With PBEsol, we obtain for Gd2B3C2 (Cmmm) a mean density of states in a window of roughly ±0.2 eV centred on E_F of 0.327 states/eV per atom, a spin polarization near the Fermi level of -6.04 % and a maximum atom-resolved spin moment of 6.924 Bohr magnetons.